Calculated properties

β-Si3N4(0001) surface with 6.0 NH2 groups and 6.0 NH groups per nm², etch step (*N)2(*NH)SiH + HF(g) + H2O(g) → (*N)2SiHF···*NH2 + H2O(g) (HF adding across the Si-N back bond (to *NH), with H2O as the proton's relay), 1.50 nm² cell by transition-state theory on HSE06-D3(BJ)//r2SCAN+rVV10 with a CCSD(T) cluster correction (remark: r2SCAN+rVV10 missed its lab check on barriers; the products lie above the transition state) -> log10 of the rate constant of crossing the barrier in s⁻¹ (from the adsorbed state, 25 °C) -4.0, log10 of the rate constant of crossing the barrier in s⁻¹ (from the adsorbed state, 250 °C) 2.8, log10 of the rate constant of crossing the barrier in s⁻¹ (from the adsorbed state, 600 °C) 6.5
gas-phase reaction TaF5 + NH3 → TaF4(NH2) + HF by CCSD(T)//PBE0-D3(BJ) (remark: not checked against measurements; the saddle lies below the separated products; the barrier from the reactants' complex may be much higher) -> activation enthalpy at 298 K (one step, from separated reactants) 45.5 kJ/mol
α-cristobalite SiO2(101) with 4.9 single silanols per nm², band of the Si-I stretch of I bonded to Si (mixed with the skeletal bend at SiH2 bonded to I and O; one mode per cell) at the reacting site after the step O-H* + SiH2I2 → O-SiH2I* + HI, 1.6 nm² cell by rev-vdW-DF2 (remark: the product may have lower forms) -> mean length of the stretching bonds 2.487 Å
alpha-Al2O3 (R-3c), Ru on Al's site, net spin 0 μB at charge -1 and 1 μB at charge -2 by DD-r2SCAN (remark: one charge is never the lowest (negative U)) -> mass-weighted displacement ΔQ between the charge states (-1/-2) 1.71 amu^½ Å, largest displacement of an atom between the charge states (-1/-2) 0.23 Å
interstitial O at the asymmetric 86° grain boundary (8 -9 1 5)/(4 -3 -1 -15) in hcp Ru, site ranked 1 of 143 from the most stable by a learned potential, 0.97 solute atoms per nm² by LAK + Landauer transport (remark: the same calculation in r2SCAN missed its lab check on pure metals' clean boundaries) -> specific resistance added to the clean boundary's 0.040 fΩ m², specific resistance 0.862 fΩ m², mean electron reflection probability (incident from the (8 -9 1 5) grain) 55.7 %, mean electron reflection probability (incident from the (4 -3 -1 -15) grain) 61.5 %, Landauer conductance per area 0.6803 ×10¹⁵ S/m²
subsurface interstitial P under the Si-terminated MnP-type RhSi(011) surface, axes b < a < c, 1.3 P atoms/nm², most stable site 2.15 to 4.3 Å deep by rev-vdW-DF2 (remark: a whole plane shifted sideways, so it may depend on the slab's size; metastable, as a structure with a displaced host atom lies lower) -> height of P above the clean surface's top atoms -4.29 Å, distance from P to the nearest Rh 2.18 Å, distance from P to the nearest Si 2.35 Å, Bader charge of P -0.41 e
O vacancy with added NH near the interface of amorphous Al2O3 on bixbyite In2O3(001), 0.1 Å into the amorphous Al2O3 from interface 1 by HSE06 (remark: one site in one model) -> net spin moment (charge state +2) 2 μB, largest Hirshfeld spin of one atom, on O (charge state +2) 0.81 μB
gaseous InBr2I, name: dibromoiodoindium by ωB97M-V//ωB97X-D3(BJ) -> In 5s share of the extra electron's orbital in the relaxed anion 36 %, Br 4p share of the extra electron's orbital in the relaxed anion 23 %, In 5p share of the extra electron's orbital in the relaxed anion 19 %, I 5p share of the extra electron's orbital in the relaxed anion 16 %, share of the extra electron's orbital in the relaxed anion that lies outside the free atoms' occupied shells 6 %, root-mean-square radius of the extra electron's orbital in the relaxed anion 2.4 Å
gaseous Si(vinyl)3, name: trivinylsilicon by PBE0-D3(BJ)//ωB97X-D3(BJ) (remark: not checked against measurements) -> vertical ionization energy 6.74 eV, adiabatic ionization energy 6.12 eV, vertical electron affinity 0.83 eV, adiabatic electron affinity 1.17 eV, anion vertical detachment energy 1.76 eV
gas-phase negative ion production via e⁻ + CH2=NH → H2CN + H⁻, parent molecule: methanimine by B2GP-PLYP-D3(BJ)//ωB97X-D3(BJ) (remark: not checked against measurements) -> thermochemical threshold energy at 0 K 3.14 eV
amorphous InGaZnO4, O atom (bonded to 2 Ga and 1 Zn; to 1 In and 2 Ga without the defect; 2.06 Å from the defect) at an O vacancy (charge +2; the missing O was bonded to 1 Ga and 3 Zn; nearest metals Zn at 2.1 Å, Zn at 2.1 Å, Ga at 2.1 Å, Zn at 2.3 Å and Ga at 3.1 Å) by r2SCAN (remark: not checked against measurements; a learned potential made the glass; without the cell's charged background, about 0.2 eV higher per unit of positive charge; with the core hole its sign may differ) -> initial-state O 1s binding-energy shift (relative to its element's mean in the defect-free film) 0.17 eV, initial-state O 1s binding-energy shift (relative to the same atom without the defect) 0.58 eV
the gas-phase abstraction YCl3 + H → YCl2 + HCl by PBE0-D3(BJ)//ωB97X-D3(BJ) (remark: the same calculation in ωB97M-V missed its lab check on activation energies; the saddle lies below the separated products) -> activation enthalpy at 298 K (from separated reactants, doublet path) 51.3 kJ/mol
CsCl-type ScAl(110) with one adsorbed F atom per cell, 128 Å² surface cell by r2SCAN + Boltzmann transport (remark: this method missed its lab check on pure metals; the bare face reconstructs in this cell) -> diffuseness 1 - p of electron scattering (share of drift momentum lost, 0 if specular) 0.174, added resistivity times thickness per surface of a thick film (averaged over current directions) 6.58 μΩ cm nm, added resistivity times thickness per surface of a thick film (current along [001]) 5.64 μΩ cm nm, added resistivity times thickness per surface of a thick film (current along [1-10]) 7.48 μΩ cm nm, diffuse-scattering cross-section per defect 17.0 Å², rise in resistivity times thickness over the clean surface's, scaled to one defect per nm² 6.42 μΩ cm nm
Sc5Ge3 (#193), r2SCAN structure by PBEsol + Boltzmann transport with a constant mean free path (remark: the same calculation in r2SCAN missed its lab check) -> ordinary weak-field Hall coefficient at 295 K (negative if electron-like) (field along a) -5.69 ×10⁻¹⁰ m³/C, ordinary weak-field Hall coefficient at 295 K (negative if electron-like) (field along c) -10.9 ×10⁻¹⁰ m³/C, ordinary weak-field Hall coefficient at 295 K (negative if electron-like) (averaged over directions) -7.43 ×10⁻¹⁰ m³/C
one Ne atom on free-standing monolayer h-BN with a triangular nine-atom hole (six B and three N) whose 9 rim atoms each carry one H, at the transition state for passing through by r2SCAN+rVV10 -> distance from the sheet's mid-plane 0.01 Å, lateral distance from the defect's centre 0.42 Å, Bader charge of Ne -0.01 e, shortest distance from the guest Ne to the sheet's H 2.35 Å, shortest distance from the guest Ne to the sheet's N 3.07 Å, widening of the opening (mean in-plane move of the nearest atoms away from the guest) 0.02 Å
diamond cubic Si (Fd-3m), interstitial vanadium (V, which isn't a vacancy), charge 0, spin 5/2, about Td symmetry, nucleus: Si with 4 Si at 2.35 to 2.36 Å, 5.95 Å from the atom with the most spin, mean of 12 alike by HSE06 (remark: the ground state is unsure; the isotropic part lacks core polarization) -> principal ²⁹Si hyperfine value (smallest in size) -3.66 MHz, principal ²⁹Si hyperfine value (middle in size) -3.68 MHz, principal ²⁹Si hyperfine value (largest in size) -4.11 MHz
gaseous Sn(CH2SiMe3)Cl3, name: trichloro(trimethylsilylmethyl)tin by ωB97M-V//ωB97X-D3(BJ) (remark: not checked against measurements; the ion is at best metastable) -> adiabatic ionization energy 9.56 eV
GaN (P63mc) with Mg on 2.08% of the Ga sites (9.2×10²⁰ cm⁻³), periodic array of neutral dopants, at the undoped r2SCAN lattice, no spin-orbit coupling by r2SCAN (remark: not checked against measurements) -> Fermi level below the valence band edge (undoped host with as many holes in jellium) 0.133 eV
the gas-phase dissociation Rh(EtCp)(CO)2 → Rh(EtCp)(CO) + CO by r2SCAN-D4//ωB97X-D3(BJ) (remark: not checked against measurements; a ground state's spin is unsure) -> bond dissociation energy at 0 K 2.56 eV
monoclinic (P21/c) HfO2 with Sc on 9.38% of the cation sites and P on 9.38% of the cation sites, stress-free, one quasi-random Hf26Sc3P3O64 cell by r2SCAN (remark: not checked against measurements) -> mean optical permittivity 4.37
F occupying the oxygen site in amorphous 3:2:1 In-Ga-Zn oxide, mean over sites, Fermi level at the conduction band minimum, against ½F2 and ½O2 by DD-PBE0 (remark: a learned potential made the glass; not checked against measurements; some of its traps are shallow in r2SCAN, and may ionise in a larger cell) -> formation energy (charge -1) 0.25 eV
bixbyite In2O3 (Ia-3), N on O's site next to a vacancy of In, charge +2, on the In site with 6 O at 2.13 to 2.23 Å, atom: In with 5 O at 2.07 to 2.17 Å, 2.3 Å from the defect by r2SCAN -> Bader charge of In (ground state) 1.86 e, change in the Bader charge of In (from the perfect crystal) -0.07 e
ionizing electron–In(SH)3 collision producing In(SH)2 + SH⁺ + 2e in the gas phase by CCSD(T)//ωB97X-D3(BJ) (remark: not checked against measurements) -> thermochemical threshold energy at 0 K 13.41 eV
amorphous gallium zinc oxide with an atomic Ga:Zn ratio of 2:1, Zn atom (neighbours O at 1.92, 1.92 and 2.00 Å; nearest metal Ga at 2.62 Å; 4.79 Å from the defect) at an O vacancy holding one H (charge 0; as H on metal; the missing O was bonded to 2 Ga and 1 Zn; nearest metals Zn at 1.8 Å, Ga at 1.8 Å, Ga at 2.4 Å, Ga at 3.0 Å and Ga at 3.3 Å) by HSE06 on r2SCAN geometries (remark: not checked against measurements; a learned potential made the glass; the isotropic part lacks core polarization; this form is never the stable one in HSE06) -> isotropic ⁶⁷Zn hyperfine coupling 133 MHz, principal ⁶⁷Zn hyperfine value (smallest in size) 122 MHz, principal ⁶⁷Zn hyperfine value (middle in size) 123 MHz, principal ⁶⁷Zn hyperfine value (largest in size) 155 MHz
bare TiN(100), inhibitor layer of acetylacetone (enol) (bound by Hacac → C5H7O2* + ½ H2), 1.78 nm² cell, 0.6 molecules per nm² by r2SCAN+rVV10 (remark: its electronic state is in doubt) -> mean length of the O-Ti bonds to the surface 2.01 Å, mean Bader charge of a molecule's largest adsorbed fragment -0.79 e, change in the cell's dipole moment from the uninhibited surface (positive if its positive end points outward) 0.08 e Å
As-substituted Si3Ge (P-4m2, 0.694% of Si atoms replaced, dopant density 2.5×10²⁰ cm⁻³), ordered alloy, periodic array of neutral dopants, site beside 2 Si and 2 Ge, at the undoped r2SCAN lattice, site symmetry mm2, no spin-orbit coupling by r2SCAN (remark: not checked against measurements; another form is close in energy, and other methods may prefer it) -> dopant scattering potential for electrons (rms matrix element times cell volume, between states 0.38 Å⁻¹ apart and 0.18 eV from the band edge) 45 eV Å³
wurtzite AlN with B on 2.08% of the cation sites, stress-free, one quasi-random Al47BN48 cell, single domain by r2SCAN+rVV10 -> clamped-ion piezoelectric constant e33 -0.43 C/m², internal-strain part of the piezoelectric constant e33 1.92 C/m², clamped-ion elastic constant C33 479 GPa
wurtzite GaN (#186), complex of a H interstitial defect and a vacant Ga site, charge -1, spin 1/2, about C1 symmetry, nucleus: Ga with 4 N at 1.93 to 1.96 Å, 1.93 Å from the atom with the most spin by r2SCAN on HSE06 geometries -> quadrupole coupling eQVzz/h of ⁶⁹Ga 13.1 MHz, net spin on the atom (in its Voronoi cell) -0.007 electrons
reaction of adsorbed cyclo[CH(O)CH2CH2CHCHCH2CH2CH] with adsorbed O to adsorbed cyclo[CCH2CH2CH(O)CHCH2CH2CH] and OH on Rh(211) by rev-vdW-DF2 (remark: this method missed its lab check) -> activation barrier from the separately adsorbed reactants 1.25 eV
neutral Sr atom interacting with a neutral Cs atom in vacuum, lowest electronic state found, spin-unrestricted by scalar-relativistic Hartree-Fock (remark: unlike r2SCAN's) -> net number of unpaired spins (1.2 Å apart) 5, net number of unpaired spins (1.3 Å apart) 5
F occupying the oxygen site in amorphous 5:1:6 In-Ga-Zn oxide, at an O site originally bonded to In at 1.99 Å, In at 2.19 Å, In at 2.20 Å, In at 2.24 Å by r2SCAN (remark: a learned potential made the glass; not checked against measurements; one site in one model; in a larger cell the conduction band may take its electrons) -> transition level below conduction band (+1/-1) -0.72 eV
unsupported 6-cation-layer (001) slab cleaved from ferroelectric o-HfO2 (Pca21), polar axis c, with 1 × (O²⁻ added on the positive face and O²⁻ taken off on the negative face) per 26 Å² cell, faces named by its polarization as cut by r2SCAN+rVV10 (remark: not checked against measurements; the film left that phase as it relaxed, and what it became depends on the search) -> mean bond length in cation layer 1 (counted from the polarization's positive face) 2.053 Å, mean bond length in cation layer 2 (counted from the polarization's positive face) 2.113 Å, mean bond length in cation layer 3 (counted from the polarization's positive face) 2.119 Å, mean bond length in cation layer 4 (counted from the polarization's positive face) 2.119 Å, mean bond length in cation layer 5 (counted from the polarization's positive face) 2.113 Å, mean bond length in cation layer 6 (counted from the polarization's positive face) 2.053 Å